{"formula": "Cd₂P₂Se₆ (cadmium phosphorus triselenide)", "sg": "C2/m", "xc": "r2SCAN+rVV10", "shear modulus G [GPa]": 15, "Young's modulus [GPa]": 38}
{"formula": "ordered InTe₀.₅Se₀.₅ (11-20) surface", "sg": "R3m", "xc": "DFT (r2SCAN)", "surface formation energy [J m⁻²]": 0.51}
{"formula": "AgCuHgSiSe₄", "sg": "I-4", "xc": "HSEsol", "calculated minimum direct energy gap [eV]": 0.91, "mass per unit volume [g/cm^3]": 6.36}
{"formula": "NiIr2", "sg": "Immm", "case": "(110) surface", "xc": "RPBE", "ΔE_N (RPBE) [eV]": 0.03}
{"formula": "Ca-Zn-Al compound CaZn₂Al₂", "sg": "I4/mmm", "xc": "r2SCAN+rVV10", "compression modulus [GPa]": 71}
{"formula": "2H-silicon carbide", "sg": "P6₃mc", "case": "As_{Si} defect", "xc": "a hydrogen-like model (on r2SCAN's band mass)", "remark": "a hydrogen-like estimate", "donor level below the CBM (HSE06) [eV]": 0.05, "depth of the deepest CTL from the closest band edge (HSE06 hybrid functional) [eV]": 0.05}
{"formula": "CrTi3Te8", "sg": "C2/m", "xc": "r2SCAN+rVV10", "exfoliation energy [meV Å⁻²]": 21.8}
{"formula": "GdTa₃O₉ (gadolinium tantalum oxide)", "sg": "Pnma", "xc": "DFT (r2SCAN)", "V/N [Å3/atom]": 11.8}
{"formula": "V7Pt", "sg": "Im-3m", "xc": "DFT (r2SCAN)", "compression modulus [GPa]": 219}
{"formula": "Cd₃TeO₆ (cadmium orthotellurate)", "sg": "P2₁/c", "xc": "DFT (r2SCAN)", "hole polaron level above the VBM [eV]": 1.32, "self-trapped hole (STH) binding energy [eV]": 0.34, "depth of the small hole polaron state localised on oxygen [eV]": 1.32}
{"formula": "MnAl7Ru8O32", "sg": "P-1", "xc": "hybrid DFT (HSE06)", "calculated bandgap [eV]": 0.27}
{"formula": "Ti₈Nb₂CrSb₅ (titanium niobium chromium antimonide)", "sg": "I422", "xc": "DFT (r2SCAN)", "maximum on-site magnetic moment [μB]": 2.62, "saturation magnetization [T]": 0.00, "magnitude of the spin polarisation P at the Fermi energy [%]": 0.00, "energy advantage of parallel spin alignment over the best alternative arrangement [meV per magnetic atom]": -53}